Simulation summary

Calculations on interstitial C next to interstitial F in diamond cubic Si (Fd-3m) (charge -1, Cs symmetry, local vibrational mode: the 2nd highest of 3 found about its light atoms) with DFT-r2SCAN (remark: further local modes may be missing) yield a ¹²C→¹³C isotope shift of the harmonic frequency for the defect's C atom of -27.6 cm⁻¹ and an isotopic shift Δν in the harmonic approximation (³⁰Si relative to ²⁸Si at a site 1.66 Å from the F of the defect) of -5.7 cm⁻¹.
Calculations on Si-site Ti complexed with a C-on-Si antisite defect in 4H-silicon carbide (4H polytype, charge 0, C1 symmetry, local vibrational mode: the 5th highest of 5 found about its light atoms, mostly of atoms other than the defect's C, in a phonon gap) with DFT-r2SCAN (remark: its lab check passed, but had no case like this; the defect has a further local mode, which wasn't calculated) yield a ¹²C→¹³C isotope shift of the harmonic frequency for the defect's C atom of -2.4 cm⁻¹ and a harmonic isotope shift ν(¹³C) − ν(¹²C) for one C neighbor 1.70 Å from the defect's C of -13.8 cm⁻¹.
With DFT-r2SCAN, we obtain for the H interstitial in beta-silicon nitride (charge -1, Cs symmetry, local vibrational mode: the 2nd highest of 3) a deuterium isotopic shift Δν in the harmonic approximation (D substituted for the defect H) of -489.1 cm⁻¹ and a ν(H)/ν(D) (harmonic, H → D at the defect) of 1.371.
With DFT-r2SCAN, we obtain for the F interstitial complexed with O-site C in alpha-quartz silica (charge +1, C1 symmetry, local vibrational mode: the highest of 2, mainly a stretch of F-C) (remark: its lab check passed, but had no case like this) a ¹²C→¹³C isotope shift of the harmonic frequency for the defect's C atom of -31.7 cm⁻¹.
With DFT-r2SCAN, we obtain for Hf-site Si complexed with Hf-site Mg in m-hafnium oxide (charge -2, C1 symmetry, local vibrational mode: the highest of 2, mainly a stretch of O-Si) (remark: its lab check passed, but had no case like this) a ²⁸Si→³⁰Si isotope shift of the harmonic frequency for the defect's Si atom of -10.6 cm⁻¹ and a harmonic isotopic shift on replacing ¹⁶O with ¹⁸O at a site 1.64 Å from the defect's Si of -18.6 cm⁻¹.
With DFT-r2SCAN, we obtain for N on O's site next to Si on In's site in bixbyite In2O3 (Ia-3) (charge +3, C1 symmetry, local vibrational mode: the 6th highest of 6, mostly of atoms other than the defect's N and Si, in a phonon gap) (remark: its lab check passed, but had no case like this; may lie within the host's longitudinal optical band) a ²⁸Si→³⁰Si isotope shift of the harmonic frequency for the defect's Si atom of -0.8 cm⁻¹.
With DFT-r2SCAN, we obtain for the H interstitial complexed with Zr-site La in monoclinic zirconia (P2₁/c) (charge -2, C1 symmetry, local vibrational mode: the 2nd highest of 3) a deuterium isotopic shift Δν in the harmonic approximation (D substituted for the defect H) of -334.0 cm⁻¹ and a ν(H)/ν(D) (harmonic, H → D at the defect) of 1.381.